Relaxed structures from a DFT study of Cu on Si's site at the Si core of the Frank partial of vacancy type in SiC (P63mc)

They can include metastable forms and reference structures, such as a clean host or a free molecule. Learned potentials proposed many of the starting structures, and made any amorphous part.

The defect in the dipole's cell (C360CuSi359, charge -1), relaxed in r2SCAN:
720
Lattice="15.9459 -19.0004 0.0069 16.0182 19.0004 0.1043 0 0 12.3107" pbc="T T T"
C 15.934 -9.075 0.032
Si 19.471 -8.437 0.048
C 21.25 -9.001 0.051
C 14.196 -6.489 0.051
C 19.479 -6.55 0.07
Si 15.983 -5.93 0.068
Si 21.235 -5.868 0.073
C 16.034 -4.059 0.103
C 21.251 -4.006 0.091
C 10.712 -3.706 0.067
Si 17.799 -3.437 0.107
Si 12.552 -3.336 0.103
C 17.879 -1.563 0.145
Si 21.367 -0.915 0.141
C 8.99 2.862 0.12
C 19.488 3.427 0.146
Si 21.241 4.007 0.129
C 10.688 5.601 0.116
Si 7.115 5.743 0.067
C 16.01 5.93 0.123
C 21.27 5.865 0.1
Si 12.458 6.373 0.119
Si 17.771 6.573 0.114
C 7.125 7.65 0.065
C 12.467 8.25 0.097
C 17.767 8.466 0.091
Si 10.658 8.679 0.087
Si 15.991 9.079 0.091
C 10.662 10.559 0.066
C 12.696 -1.511 0.185
Si 10.985 -0.871 0.235
Si 16.141 -0.935 0.158
C 16.135 0.931 0.19
Si 14.398 1.549 0.206
Si 19.547 1.557 0.205
C 14.297 3.409 0.162
Si 10.735 3.743 0.154
Si 16.036 4.056 0.151
C 11.048 0.917 0.294
C 21.286 0.921 0.273
Si 9.227 1.022 0.399
Si 6.353 0.232 1.224
C 25.264 0.349 1.198
C 4.491 -0.356 1.346
C 8 -3.315 1.407
C 2.627 -2.901 1.446
Si 4.455 -2.305 1.419
Si 0.781 0.322 1.428
C 16.777 -16.754 1.472
C 18.613 -14.202 1.521
C 13.221 -14.044 1.506
Si 15.019 -13.494 1.517
Si 20.401 -13.521 1.548
C 15.036 -11.573 1.544
C 9.725 -11.101 1.522
Si 13.278 -10.828 1.54
C 7.944 -8.383 1.503
Si 11.512 -8.148 1.541
C 6.165 -5.671 1.478
Si 7.97 -5.222 1.463
Si 24.23 -1.102 1.534
C 30.89 -0.308 1.542
Si 27.132 0.523 1.493
C 6.347 2.284 1.48
Si 2.657 2.876 1.471
C 20.398 -11.591 1.574
Si 18.604 -10.999 1.562
C 18.596 -9.099 1.581
C 13.263 -8.933 1.557
C 23.923 -8.753 1.601
Si 16.828 -8.458 1.577
Si 22.116 -8.31 1.595
C 16.844 -6.568 1.603
C 22.114 -6.445 1.609
C 11.52 -6.264 1.558
Si 18.611 -5.937 1.612
Si 13.34 -5.832 1.592
Si 23.863 -5.718 1.601
C 18.649 -4.064 1.639
C 13.401 -3.983 1.637
C 23.837 -3.906 1.598
Si 15.186 -3.418 1.647
Si 20.403 -3.404 1.638
Si 9.819 -3.011 1.61
Si 25.485 -2.984 1.602
C 29.107 -2.936 1.57
C 27.337 2.507 1.579
Si 29.16 3.015 1.587
Si 8.038 3.305 1.633
Si 23.866 3.769 1.609
C 8.027 5.215 1.619
C 23.921 5.641 1.592
Si 25.739 5.991 1.61
Si 9.776 6.094 1.647
Si 20.416 6.512 1.643
C 9.796 7.977 1.629
Si 7.98 8.371 1.606
C 15.122 8.422 1.635
C 20.416 8.396 1.623
Si 23.992 8.723 1.612
Si 13.328 8.94 1.632
Si 18.655 9.079 1.626
C 13.318 10.839 1.609
C 18.64 10.978 1.608
Si 11.509 11.297 1.602
Si 22.202 11.418 1.604
Si 16.856 11.634 1.605
C 11.495 13.209 1.589
C 16.84 13.556 1.585
Si 13.213 14.09 1.583
Si 18.637 14.175 1.578
Si 14.966 16.755 1.558
C 15.283 -1.554 1.694
C 20.498 -1.542 1.676
Si 13.556 -0.916 1.722
Si 18.743 -0.936 1.688
C 18.717 0.931 1.743
Si 16.975 1.562 1.728
C 11.682 3.319 1.705
C 16.9 3.439 1.693
C 22.065 3.392 1.668
Si 13.413 3.988 1.696
Si 18.647 4.057 1.686
C 13.372 5.839 1.663
C 18.641 5.934 1.657
Si 15.126 6.536 1.658
C 9.953 -1.18 1.803
C 13.575 0.926 1.755
Si 11.834 1.505 1.807
Si 22.178 1.567 1.803
C 8.767 -0.069 2.046
C 7.283 -0.558 2.61
Cu 24.412 1.213 2.798
Si 7.181 -2.508 2.901
Si 3.562 0.305 2.919
C 14.032 -16.695 3.011
Si 15.862 -16.102 3.017
C 15.907 -14.175 3.049
Si 12.359 -13.315 3.049
Si 8.845 -7.848 3.042
C 8.833 -5.947 3.02
Si 5.312 -4.945 3.009
C 5.346 -3.001 2.969
C 1.716 -0.325 2.956
C 28.055 -0.279 3.048
C 3.583 2.237 3.001
Si 5.4 2.907 3.027
Si 17.705 -13.558 3.063
C 17.713 -11.639 3.094
C 12.374 -11.392 3.073
Si 15.937 -10.972 3.088
Si 21.262 -10.888 3.122
Si 10.631 -10.572 3.063
C 15.934 -9.075 3.109
C 21.25 -9.001 3.13
C 10.598 -8.676 3.072
Si 14.176 -8.367 3.102
Si 19.472 -8.436 3.126
Si 24.797 -8.045 3.141
C 14.197 -6.488 3.128
C 19.48 -6.549 3.148
C 24.8 -6.177 3.138
Si 15.983 -5.93 3.145
Si 10.662 -5.571 3.096
Si 26.521 -5.269 3.135
C 10.712 -3.707 3.145
Si 22.996 -3.317 3.138
C 26.497 -3.35 3.13
Si 28.154 -2.331 3.104
C 23.16 -1.433 3.113
Si 29.946 0.35 3.077
Si 26.477 3.268 3.138
C 5.38 4.869 3.08
C 26.577 5.226 3.144
Si 7.115 5.743 3.144
Si 23.077 6.33 3.145
C 7.125 7.65 3.143
C 23.074 8.209 3.149
C 10.662 10.558 3.144
C 21.303 10.851 3.145
C 15.973 10.982 3.148
Si 14.172 11.553 3.144
Si 19.537 11.589 3.143
C 14.146 13.493 3.125
C 19.528 13.509 3.121
Si 15.926 14.189 3.12
C 15.902 16.117 3.099
Si 17.724 16.751 3.086
Si 21.236 -5.867 3.15
C 16.034 -4.059 3.18
C 21.255 -4.003 3.169
Si 17.8 -3.436 3.184
Si 12.552 -3.336 3.18
C 17.88 -1.563 3.221
Si 16.142 -0.935 3.234
Si 21.385 -0.914 3.215
C 8.99 2.862 3.198
C 24.624 3.122 3.156
C 14.298 3.409 3.239
C 19.499 3.425 3.229
Si 10.735 3.743 3.232
Si 21.254 3.998 3.227
Si 16.037 4.056 3.228
C 10.688 5.601 3.194
C 16.011 5.93 3.2
C 21.274 5.859 3.186
Si 12.458 6.373 3.197
Si 17.772 6.572 3.192
C 12.468 8.25 3.175
C 17.767 8.465 3.169
Si 10.659 8.679 3.165
Si 21.321 8.959 3.158
Si 15.991 9.079 3.169
C 12.696 -1.511 3.262
Si 10.984 -0.871 3.313
C 16.137 0.93 3.265
C 21.364 0.925 3.343
Si 14.399 1.549 3.283
Si 19.587 1.558 3.28
C 11.047 0.917 3.371
Si 9.226 1.022 3.476
Si 6.353 0.232 4.301
C 4.491 -0.356 4.424
C 16.778 -16.754 4.549
Si 7.97 -5.222 4.541
C 8 -3.315 4.484
C 2.627 -2.9 4.523
Si 4.455 -2.304 4.496
Si 0.783 0.323 4.505
C 25.356 0.417 4.509
Si 2.658 2.876 4.548
C 18.613 -14.202 4.598
C 13.227 -14.038 4.582
Si 15.023 -13.49 4.592
Si 20.402 -13.52 4.626
C 15.038 -11.57 4.621
C 9.728 -11.095 4.599
Si 18.604 -10.998 4.64
Si 13.279 -10.826 4.614
C 13.263 -8.931 4.632
C 7.943 -8.382 4.581
Si 11.512 -8.147 4.617
C 11.52 -6.264 4.635
C 6.165 -5.67 4.555
C 29.11 -2.936 4.648
Si 24.264 -1.077 4.601
C 30.892 -0.308 4.619
Si 27.199 0.511 4.588
C 6.347 2.285 4.557
Si 14.968 16.755 4.635
C 20.398 -11.591 4.652
C 18.596 -9.098 4.659
C 23.923 -8.752 4.679
Si 16.828 -8.457 4.655
Si 22.117 -8.308 4.673
C 16.845 -6.567 4.681
C 22.117 -6.442 4.686
Si 18.612 -5.936 4.69
Si 13.34 -5.832 4.669
Si 23.867 -5.714 4.678
C 18.651 -4.062 4.717
C 13.401 -3.983 4.715
C 23.847 -3.899 4.675
Si 15.187 -3.418 4.725
Si 20.404 -3.399 4.714
Si 9.819 -3.011 4.687
Si 25.496 -2.978 4.666
C 20.502 -1.537 4.749
C 27.365 2.515 4.657
Si 29.175 3.023 4.659
Si 8.038 3.305 4.71
Si 23.867 3.817 4.676
C 8.027 5.215 4.696
C 23.92 5.67 4.689
C 13.372 5.839 4.74
C 18.641 5.933 4.734
Si 25.743 6 4.685
Si 9.776 6.094 4.724
Si 15.126 6.536 4.735
Si 20.416 6.513 4.723
C 9.796 7.977 4.706
Si 7.98 8.371 4.684
C 15.122 8.422 4.712
C 20.416 8.396 4.702
Si 23.991 8.724 4.69
Si 13.328 8.94 4.709
Si 18.655 9.079 4.704
C 13.318 10.839 4.687
C 18.64 10.979 4.685
Si 11.509 11.298 4.681
Si 22.201 11.419 4.681
Si 16.856 11.635 4.683
C 11.495 13.21 4.669
C 16.84 13.556 4.662
Si 13.214 14.09 4.661
Si 18.637 14.175 4.655
C 15.283 -1.553 4.771
Si 13.556 -0.916 4.799
Si 18.747 -0.936 4.762
C 13.575 0.926 4.831
C 18.728 0.93 4.808
Si 16.981 1.563 4.797
C 11.682 3.319 4.782
C 16.901 3.439 4.769
C 22.084 3.368 4.776
Si 13.413 3.988 4.773
Si 18.647 4.056 4.766
C 9.953 -1.18 4.881
Si 11.834 1.505 4.884
Si 22.236 1.522 4.951
C 8.767 -0.069 5.124
C 7.283 -0.558 5.688
Si 24.52 1.282 5.897
C 5.346 -3.001 6.046
Si 7.181 -2.508 5.978
C 1.717 -0.324 6.034
Si 3.562 0.305 5.997
C 14.04 -16.692 6.089
Si 15.867 -16.099 6.095
C 15.909 -14.172 6.127
Si 17.707 -13.557 6.141
Si 12.377 -13.297 6.125
Si 10.634 -10.568 6.14
Si 8.846 -7.846 6.12
C 8.833 -5.946 6.098
Si 5.312 -4.945 6.086
C 28.093 -0.275 6.141
C 3.583 2.237 6.079
Si 5.401 2.907 6.105
C 17.714 -11.638 6.171
C 12.382 -11.381 6.151
Si 15.938 -10.97 6.165
Si 21.262 -10.887 6.199
C 15.934 -9.074 6.186
C 21.251 -8.999 6.207
C 10.599 -8.674 6.15
Si 14.176 -8.367 6.179
Si 19.472 -8.435 6.204
Si 24.797 -8.042 6.219
C 14.197 -6.488 6.205
C 19.482 -6.547 6.225
C 24.8 -6.174 6.217
Si 15.983 -5.929 6.223
Si 21.238 -5.863 6.227
Si 10.662 -5.571 6.173
Si 26.521 -5.264 6.213
C 21.257 -3.998 6.245
C 10.712 -3.706 6.223
Si 22.999 -3.308 6.209
C 26.495 -3.336 6.207
Si 28.163 -2.328 6.185
C 23.17 -1.418 6.178
Si 29.964 0.352 6.164
C 24.7 3.106 6.19
Si 26.542 3.327 6.197
C 5.38 4.869 6.158
C 26.6 5.254 6.221
Si 7.115 5.744 6.222
Si 23.07 6.341 6.228
C 7.125 7.65 6.22
C 23.071 8.217 6.231
C 17.767 8.465 6.247
Si 10.658 8.679 6.243
Si 21.319 8.962 6.237
Si 15.99 9.079 6.246
C 10.662 10.559 6.222
C 21.302 10.853 6.223
C 15.973 10.982 6.226
Si 14.172 11.553 6.221
Si 19.537 11.59 6.22
C 14.146 13.493 6.203
C 19.527 13.51 6.199
Si 15.926 14.189 6.198
C 15.903 16.117 6.177
Si 17.725 16.752 6.164
C 16.035 -4.059 6.257
Si 17.8 -3.436 6.261
Si 12.552 -3.336 6.258
C 17.881 -1.562 6.297
C 12.696 -1.511 6.339
Si 16.142 -0.935 6.31
Si 21.377 -0.908 6.294
C 16.14 0.931 6.337
C 8.99 2.862 6.275
C 14.297 3.409 6.316
C 19.491 3.424 6.31
Si 10.735 3.743 6.309
Si 21.248 3.993 6.302
Si 16.036 4.056 6.305
C 10.688 5.601 6.271
C 16.01 5.93 6.277
C 21.271 5.858 6.266
Si 12.458 6.373 6.274
Si 17.771 6.572 6.27
C 12.467 8.251 6.252
Si 10.985 -0.871 6.39
C 11.048 0.917 6.448
C 21.294 0.921 6.435
Si 14.401 1.549 6.357
Si 19.561 1.553 6.366
Si 9.227 1.022 6.554
Si 6.354 0.232 7.379
C 4.492 -0.356 7.502
C 25.267 0.47 7.518
C 16.78 -16.753 7.628
C 6.165 -5.67 7.633
Si 7.971 -5.221 7.619
C 8 -3.314 7.562
C 2.627 -2.9 7.602
Si 4.455 -2.304 7.574
Si 0.788 0.323 7.586
Si 27.189 0.53 7.644
C 6.347 2.285 7.635
Si 2.659 2.877 7.626
C 18.614 -14.201 7.676
C 13.231 -14.035 7.66
Si 15.026 -13.488 7.671
Si 20.402 -13.52 7.704
C 15.04 -11.569 7.699
C 20.398 -11.59 7.73
C 9.728 -11.093 7.677
Si 18.604 -10.997 7.717
Si 13.283 -10.822 7.693
C 18.596 -9.097 7.736
C 13.264 -8.928 7.711
Si 16.828 -8.457 7.732
C 7.944 -8.38 7.66
Si 11.512 -8.146 7.696
C 11.52 -6.263 7.713
Si 13.341 -5.832 7.747
Si 25.498 -2.97 7.748
C 29.112 -2.937 7.728
Si 24.235 -1.09 7.691
C 30.902 -0.307 7.702
C 27.366 2.524 7.729
Si 29.183 3.025 7.736
Si 23.88 3.804 7.74
C 11.495 13.213 7.746
C 16.84 13.557 7.74
Si 13.216 14.089 7.739
Si 18.637 14.176 7.733
Si 14.971 16.755 7.715
C 23.923 -8.751 7.756
Si 22.117 -8.306 7.75
C 16.845 -6.567 7.758
C 22.118 -6.439 7.764
Si 18.612 -5.936 7.767
Si 23.866 -5.708 7.755
C 18.65 -4.063 7.794
C 13.401 -3.982 7.792
C 23.846 -3.89 7.751
Si 15.187 -3.417 7.802
Si 20.403 -3.402 7.792
Si 9.819 -3.01 7.765
C 15.284 -1.553 7.848
C 20.498 -1.542 7.828
Si 18.742 -0.935 7.84
Si 8.038 3.305 7.788
C 16.896 3.439 7.848
C 22.092 3.364 7.843
Si 13.413 3.988 7.85
Si 18.642 4.057 7.842
C 8.027 5.215 7.774
C 23.928 5.655 7.752
C 13.371 5.839 7.817
C 18.638 5.934 7.813
Si 25.75 6.005 7.762
Si 9.776 6.094 7.802
Si 15.125 6.536 7.812
Si 20.413 6.513 7.799
C 9.795 7.977 7.784
Si 7.98 8.372 7.761
C 15.122 8.422 7.79
C 20.414 8.397 7.779
Si 23.992 8.729 7.769
Si 13.328 8.941 7.787
Si 18.653 9.08 7.781
C 13.317 10.84 7.764
C 18.64 10.979 7.763
Si 11.508 11.299 7.758
Si 22.202 11.42 7.759
Si 16.856 11.635 7.761
Si 13.557 -0.916 7.876
C 13.576 0.926 7.907
C 18.704 0.929 7.892
Si 16.969 1.562 7.879
C 11.682 3.319 7.86
C 9.954 -1.18 7.959
Si 11.835 1.505 7.961
Si 22.177 1.516 8.021
C 8.768 -0.069 8.201
C 7.284 -0.557 8.766
Si 24.48 1.282 8.989
C 5.346 -3.001 9.124
Si 7.181 -2.508 9.056
C 1.719 -0.324 9.114
Si 3.563 0.306 9.075
C 14.038 -16.692 9.167
Si 15.867 -16.099 9.173
C 15.91 -14.173 9.205
Si 17.707 -13.557 9.219
Si 12.377 -13.298 9.204
C 17.714 -11.638 9.249
C 12.381 -11.381 9.228
Si 15.939 -10.97 9.244
Si 10.634 -10.568 9.219
C 10.599 -8.674 9.229
Si 8.847 -7.846 9.198
C 8.834 -5.945 9.176
Si 5.312 -4.945 9.164
C 28.066 -0.271 9.205
Si 29.958 0.354 9.235
C 3.583 2.237 9.157
Si 5.401 2.907 9.183
C 5.38 4.87 9.236
Si 17.725 16.752 9.243
Si 21.262 -10.887 9.277
C 15.934 -9.074 9.265
C 21.25 -8.999 9.284
Si 14.177 -8.366 9.258
Si 19.472 -8.435 9.281
Si 24.797 -8.042 9.296
C 14.196 -6.487 9.283
C 19.481 -6.548 9.303
C 24.799 -6.173 9.293
Si 15.983 -5.929 9.3
Si 21.237 -5.865 9.306
Si 10.662 -5.57 9.252
Si 26.519 -5.264 9.291
C 16.034 -4.059 9.335
C 21.255 -4 9.324
C 10.712 -3.706 9.3
Si 17.799 -3.436 9.339
Si 12.553 -3.336 9.335
Si 22.996 -3.312 9.29
C 26.492 -3.337 9.286
Si 28.158 -2.331 9.261
C 23.159 -1.42 9.264
C 24.695 3.101 9.259
Si 26.539 3.325 9.276
C 26.598 5.251 9.297
C 10.688 5.601 9.349
Si 7.115 5.744 9.3
C 21.272 5.857 9.339
Si 23.073 6.332 9.301
Si 17.769 6.573 9.347
C 7.125 7.65 9.298
C 23.074 8.21 9.305
C 12.467 8.251 9.33
C 17.766 8.466 9.324
Si 10.658 8.68 9.32
Si 21.32 8.961 9.313
Si 15.99 9.079 9.324
C 10.662 10.56 9.299
C 21.303 10.852 9.3
C 15.972 10.982 9.303
Si 14.172 11.553 9.3
Si 19.537 11.589 9.298
C 14.146 13.493 9.281
C 19.528 13.51 9.276
Si 15.926 14.189 9.276
C 15.903 16.117 9.256
C 17.878 -1.563 9.375
C 12.697 -1.51 9.417
Si 16.14 -0.935 9.389
Si 21.366 -0.912 9.374
C 16.132 0.93 9.419
Si 14.396 1.55 9.437
Si 19.544 1.553 9.442
C 8.99 2.862 9.353
C 14.295 3.409 9.394
C 19.491 3.425 9.384
Si 10.736 3.743 9.387
Si 21.25 3.994 9.374
Si 16.033 4.056 9.383
C 16.009 5.93 9.355
Si 12.458 6.373 9.352
Si 10.985 -0.871 9.468
C 11.049 0.917 9.526
C 21.273 0.917 9.515
Si 9.227 1.023 9.631
Si 6.354 0.232 10.457
C 8 -3.314 10.64
C 4.492 -0.356 10.58
C 25.256 0.463 10.556
C 16.777 -16.754 10.707
C 13.228 -14.038 10.738
Si 15.024 -13.49 10.749
C 7.944 -8.382 10.736
C 6.165 -5.67 10.711
Si 7.971 -5.221 10.697
C 2.627 -2.9 10.68
Si 4.456 -2.304 10.652
Si 0.783 0.323 10.662
Si 27.177 0.526 10.719
C 6.348 2.285 10.713
Si 2.658 2.876 10.705
C 18.613 -14.201 10.755
Si 20.402 -13.52 10.781
C 15.038 -11.57 10.777
C 20.398 -11.591 10.807
C 9.728 -11.096 10.754
Si 18.604 -10.998 10.795
Si 13.281 -10.824 10.772
C 18.596 -9.098 10.814
C 13.264 -8.93 10.789
C 23.923 -8.752 10.833
Si 16.828 -8.458 10.811
Si 22.117 -8.308 10.828
Si 11.512 -8.147 10.774
C 16.844 -6.568 10.836
C 22.117 -6.441 10.841
C 11.52 -6.264 10.791
Si 18.611 -5.937 10.845
Si 13.341 -5.832 10.825
Si 23.866 -5.712 10.833
C 23.844 -3.895 10.83
Si 9.819 -3.01 10.843
Si 25.494 -2.971 10.83
C 29.107 -2.934 10.805
Si 24.229 -1.095 10.778
C 30.891 -0.307 10.777
C 27.359 2.52 10.806
Si 29.178 3.023 10.816
Si 23.876 3.8 10.821
C 23.928 5.651 10.827
Si 25.749 6.002 10.841
Si 7.98 8.371 10.839
Si 23.992 8.725 10.845
C 13.317 10.84 10.842
C 18.64 10.979 10.84
Si 11.508 11.299 10.836
Si 22.202 11.419 10.837
Si 16.856 11.635 10.838
C 11.493 13.213 10.824
C 16.84 13.556 10.818
Si 13.214 14.09 10.817
Si 18.637 14.175 10.811
Si 14.967 16.755 10.792
C 18.648 -4.064 10.872
C 13.401 -3.982 10.87
Si 15.187 -3.418 10.88
Si 20.401 -3.404 10.871
C 15.283 -1.553 10.927
C 20.492 -1.543 10.908
Si 18.738 -0.936 10.919
Si 8.038 3.305 10.866
C 11.681 3.319 10.938
C 16.894 3.439 10.924
C 22.087 3.367 10.915
Si 13.413 3.988 10.929
Si 18.64 4.058 10.916
C 8.027 5.215 10.852
C 13.372 5.839 10.896
C 18.638 5.936 10.888
Si 9.776 6.094 10.88
Si 15.125 6.536 10.891
Si 20.413 6.516 10.873
C 9.796 7.977 10.862
C 15.122 8.422 10.868
C 20.414 8.398 10.854
Si 13.328 8.941 10.865
Si 18.653 9.08 10.858
C 9.954 -1.18 11.036
Si 13.557 -0.916 10.955
C 13.575 0.926 10.987
C 18.7 0.929 10.973
Si 11.834 1.505 11.04
Si 16.965 1.563 10.959
Si 22.181 1.516 11.079
C 8.768 -0.069 11.279
C 7.284 -0.558 11.843
Si 7.181 -2.508 12.134
Si 24.498 1.258 12.062
C 14.029 -16.694 12.247
Si 5.312 -4.945 12.242
C 5.346 -3.001 12.202
C 1.716 -0.325 12.19
Si 3.562 0.305 12.152
C 3.583 2.237 12.234
Si 15.861 -16.101 12.252
C 15.906 -14.174 12.284
Si 17.705 -13.558 12.297
Si 12.371 -13.303 12.282
C 17.713 -11.639 12.327
C 12.379 -11.385 12.305
Si 15.937 -10.972 12.322
Si 10.632 -10.572 12.298
C 10.598 -8.677 12.306
Si 14.176 -8.368 12.336
Si 8.846 -7.847 12.276
C 8.833 -5.946 12.253
Si 10.662 -5.571 12.329
Si 28.15 -2.327 12.34
C 23.147 -1.436 12.341
C 28.055 -0.272 12.284
Si 29.948 0.353 12.314
Si 5.401 2.907 12.261
C 24.686 3.087 12.336
C 5.38 4.869 12.313
C 15.902 16.117 12.333
Si 17.724 16.751 12.32
Si 21.262 -10.888 12.354
Si 24.797 -8.044 12.374
C 24.798 -6.176 12.371
Si 26.517 -5.265 12.371
Si 22.991 -3.32 12.37
C 26.488 -3.338 12.367
Si 26.526 3.316 12.359
C 26.593 5.244 12.376
Si 23.074 6.329 12.379
C 23.074 8.209 12.381
Si 21.32 8.959 12.39
C 21.303 10.851 12.378
C 15.973 10.982 12.381
Si 14.172 11.553 12.377
Si 19.537 11.589 12.376
C 14.146 13.493 12.358
C 19.528 13.509 12.354
Si 15.926 14.189 12.353
